amorphous InGaZnO4 of low density (5.24 g/cm³), O atom (neighbours Ga at 1.81 Å (which has 3 O), Zn at 1.94 Å (4 O), Zn at 1.95 Å (4 O); 2.88 Å from the defect) at an O vacancy (charge +1; the missing O was bonded to 2 Ga and 1 Zn; nearest metals Ga at 1.7 Å, Ga at 1.8 Å, Zn at 3.3 Å, Ga at 3.9 Å and In at 3.9 Å) | LAK on r²SCAN geometries (remark: a learned potential made the glass; this form is never the stable one in HSE06) | net s spin on the atom (in its PAW sphere): 0.005 electrons | net p spin on the atom (in its PAW sphere): 0.057 electrons
SiH adlayer on the Si-terminated MoSi₂(112) surface (tetragonal phase), simulation cell of 1.24 nm² in the surface plane | rev-vdW-DF2 (remark: lies above a mixture of thinner and denser layers in rev-vdW-DF2) | work function (2.4 per nm²): 4.44 eV | mean Bader charge per adsorbate (2.4 per nm²): 0.01 e
InP (F-43m) with C on 6.25% of the P sites (1.2×10²¹ cm⁻³), periodic array of neutral dopants, at the undoped r2SCAN+rVV10 lattice, no spin-orbit coupling | HSE06 on r²SCAN geometries (remark: not checked against measurements) | number of free holes per dopant: 1 | calculated band gap of the undoped host: 1.393 eV
C₂H₅* → C₂H₄* + H* on the Si-terminated TaSi₂(101̄2) surface | harmonic transition-state theory on RPBE//rev-vdW-DF2 | log10 of the forward rate constant in s⁻¹ (200 °C): 1.3 | log10 of the forward rate constant in s⁻¹ (300 °C): 3.3 | log10 of the forward rate constant in s⁻¹ (400 °C): 4.7 | log10 of the backward rate constant in s⁻¹ (300 °C, per site at unit coverages): 7.4
hydroxylated monoclinic ZrO2(-111), with 4.5 bridging OH per nm², reaction O-H* + O-Zr(C5H5)(NMe2)2* → (O)2Zr(C5H5)(NMe2)* + HNMe2 (later ligand exchange; following O-H* + ZrCp(NMe2)3 → O-Zr(C5H5)(NMe2)2* + HNMe2; the grafted Zr is bonded to two O of the surface), 1.33 nm² cell | r²SCAN+rVV10 (remark: may be largely strain) | zero-point correction to the reaction energy (to the separated products): -0.05 eV
atomic Cl adsorbed on amorphous Si2N2O with 1.7 NH2, 3.4 OH and 3.4 NH per nm², at an adsorbate coverage of 0.85 per square nanometre | RPBE-D3//r²SCAN+rVV10 (remark: not checked against measurements; one small patch, and a learned potential made the glass; the surface is metastable, as it has a lower form) | adsorption energy (negative if bound): -1.29 eV | adsorption energy (against half a free Cl2 molecule): 0.01 eV
gas-phase reaction Ir(allyl)(CO)2 + NH3 → Ir(NH2)(CO)2 + propene | PBE0-D3(BJ) | magnitude of the transition state's imaginary frequency: 659 cm-1 | N-H distance in the transition state (breaking bond): 1.498 Å | Ir-C distance in the transition state (breaking bond): 3.480 Å | C-H distance in the transition state (forming bond): 1.239 Å | Ir-N distance in the transition state (forming bond): 2.057 Å
bcc Mo(211) after random deposition of 4.1 Cl atoms/nm² and subsequent annealing, mean of 2 realizations, slab cross-section 146 Å² | r2SCAN (remark: not checked against measurements; the samples are probably one ordered structure) | fraction of reflected electrons that keep their in-plane wavevector: 0.58 | fraction of electrons reflected into another band: 0.34
α-cristobalite SiO₂(101) slab with single (Q3) silanols at a coverage of 4.9 nm⁻², N atom (in C4H11NSi; bonded to 2 C and Si; accepting an H bond from O) of the adsorbed product of the step O-SiH2(NEt2)* + H → O-SiH(NEt2)* + H2 (earlier: SiH2(NEt2)2 binds at O-H and loses NEt2 as HNEt2), surface concentration Γ = 0.61 nm⁻² | PBEsol ΔSCF on r²SCAN+rVV10 geometries (remark: its lab check passed, but had no case like this; the product may have lower forms) | core-level N 1s binding energy (from the vacuum level of the adsorbate-free surface, calibrated to one measured line): 404.51 eV
Ge-Ge scission by H2O(l) (Ge model cluster: GeH₂(OH)-GeH₃), +3 explicit H2O, pure H2O, direct, no adduct | PBE0-D3(BJ)/SMD//B3LYP-D4 (remark: this method missed its lab check; in ωB97M-V/SMD it lies below a neighboring minimum, so is no barrier from that side) | Gibbs energy of the second transition state relative to the separated reactants (H transfer, 25 °C): 121.1 kJ/mol
aqueous-phase H₂O₂ oxidation of the Si(SiH₃)₂(OH)-SiH₃ cluster model of Si at its Si-Si bond, stepwise oxidative pathway, 1 M etchant, 3 added explicit waters | DLPNO-CCSD(T)/CBS//B3LYP-D4 plus ωB97M-V/SMD solvation (remark: this method missed its lab check) | Gibbs energy barrier at 25 °C (largest rise from the reactants or any minimum reached first): 109.2 kJ/mol | log10 of the Eyring rate per bond in s⁻¹ (25 °C, 1 mol/L of etchant): -6.3
(NH₂ + H)/Si(100)-(2×1) with one pair on every dimer and all pairs oriented alike along the row, band of the rock of NH2 bonded to Si (the higher in wavenumber of 2 such; one mode per cell) at the reacting site after the step N-H* + MoO2Cl2 → N-MoO2Cl* + HCl, lateral cell size 1.2 nm² | PBEsol (remark: not checked against measurements; the product may have lower forms; rough, from few k-points) | infrared intensity (per cell, summed over both in-plane directions): 58 km/mol
solid C8H20Sb2 (SMILES C[CH2][Sb]([CH2]C)[Sb]([CH2]C)[CH2]C), molecular crystal, space group P1̄, Z = 2 in the primitive cell | r²SCAN+rVV10//rev-vdW-DF2 (remark: the same calculation in rev-vdW-DF2 missed its lab check on differences between like compounds; the crystal's bond lengths may be wrong, to judge by measurements) | static sublimation energy (no vibrations): 112.7 kJ/mol | sublimation enthalpy at 298 K: 109.1 kJ/mol
gaseous GeCl2(C2H4), name: dichloro(ethylene)germanium | ωB97X-D3(BJ) | Hirshfeld charge on the Ge atom: 0.32 e | Hirshfeld charge on each Cl atom: -0.21 e | Hirshfeld charge on the ethylene ligand: 0.11 e
F-atom loss on electron ionization of gaseous IrO₂F (products: IrO₂⁺ + F + 2 e⁻) | r²SCAN-D4//ωB97X-D3(BJ) (remark: not checked against measurements) | thermochemical threshold energy at 0 K: 14.82 eV
gaseous La(iPrCp)2, name: bis(isopropylcyclopentadienyl)lanthanum | ωB97M-V//ωB97X-D3(BJ) | change in the cation's energy on relaxing from the neutral's geometry (the cation is rearranged): -0.34 eV